DFT results

tetragonal sodium lithium selenide Na₃LiSe₂ [P-4m2]
functional: WC
calculated E_g: 2.2 eV

hexagonal NaAlPH [P6₃mc]
functional: DFT-PBEsol
calculated E_g: 2.2 eV

monoclinic calcium arsenide CaAs₂ [P2₁/m]
functional: DFT-PBEsol
calculated E_g: 0.0 eV

rhombohedral PbSnSSe [R3m], +1.6% [1-100] uniaxial strain
functional: B1WC
calculated E_g: 0.6 eV

CaRh2Zn2B [P4/mmm]
functional: DFT-PBEsol
calculated E_g: 0.0 eV

KBrCl2 [R-3m]
functional: DFT-HSE06
calculated E_g: 3.7 eV

MgTi5 [P-6m2]
functional: DFT-r2SCAN
calculated E_g: 0.0 eV

rhombohedral LaHBrI [R3m]
functional: r²SCAN0
calculated E_g: 5.5 eV

monoclinic lanthanum yttrium tantalum oxide La₃Y₂Ta₂O₁₂ [Cm]
functional: HISS+SOC
remark: doubtful: a missing or small moment may come from starting with too little spin, or none
calculated E_g: 0.0 eV

tetragonal In-Sn-Pb compound In₂SnPb [I-4m2], +2% [010] uniaxial strain
functional: PBEsol+D3(BJ)
calculated E_g: 0.0 eV

orthorhombic Hf₆TeSe₃ [Amm2], (001) in-plane biaxial strain of +1.5%, no out-of-plane cell relaxation
functional: optB88-vdW
calculated E_g: 0.0 eV

trigonal Ga₅AlN₂Sb₄ [P3m1]
functional: DFT-HSE06
calculated E_g: 0.0 eV

orthorhombic scandium gallium nitride ScGa₂N₃ [Immm]
functional: DFT-HSE06
calculated E_g: 3.0 eV

FeMo3Al2 [P3m1]
functional: DFT-PBEsol
remark: not the ground state
calculated E_g: 0.0 eV

tetragonal NiSiP₂ [P-4m2]
functional: DFT-HSE06
calculated E_g: 0.0 eV

orthorhombic Ta-Co-Cu-Al compound TaCoCuAl [Pmm2]
functional: DFT-PBEsol
calculated E_g: 0.0 eV

rhombohedral Ga₄AlAsBi₄ [R3m]
functional: DFT-HSE06
calculated E_g: 0.0 eV

rhombohedral BaAlGaB₂O₇ [R3], uniaxial ε_[11-20] = +2.4%, ε_⊥ = 0
functional: DD-RSH-CAM
calculated E_g: 8.8 eV

orthorhombic Ta-Nb-W compound Ta₄NbW [Amm2]
functional: DFT-HSE06
calculated E_g: 0.0 eV

tetragonal potassium zinc aluminum sulfide KZn₂AlS₄ [I-42m]
functional: r²SCAN0
calculated E_g: 3.9 eV

Ca2CdIBr5 [Cm]
functional: r²SCAN+D3(BJ)
calculated E_g: 3.2 eV

monoclinic titanium zinc nitride Ti₂ZnN [C2/m]
functional: DFT-r2SCAN
calculated E_g: 0.0 eV

rhombohedral strontium monosilicide (SrSi) [R-3m]
functional: DFT-HSE06
calculated E_g: 0.0 eV

cubic Ba₄TeO₃ [Pm-3m]
functional: r²SCANh
calculated E_g: 2.7 eV

monoclinic V-Pt compound V₅Pt [C2/m]
functional: DFT-HSE06
calculated E_g: 0.0 eV

In2Al3N5 [R3m], -1% biaxial strain in the (0001) plane
functional: DD-RSH-CAM
calculated E_g: 2.5 eV

rhombohedral potassium rubidium bismuth fluoride KRb₂BiF₆ [R3]
functional: DFT (LDA)
calculated E_g: 4.7 eV

cubic Ge₃As₄ [P-43m]
functional: DFT-HSE06
calculated E_g: 0.7 eV

Ag3SO4F [P-43m], on the lattice of Ag3SeO4F
functional: DFT-HSE06
calculated E_g: 2.7 eV

trigonal Pt₅S₃Se₅Te₂ [P3m1], 6 GPa
functional: HSE06+D3(BJ)
calculated E_g: 0.0 eV

tetragonal barium antimonide Ba₂Sb [I4/mmm], -1% [110] uniaxial strain
functional: HSE03
calculated E_g: 0.0 eV

rhombohedral Ca₂SeS [R-3m]
functional: DD-RSH-CAM
calculated E_g: 3.8 eV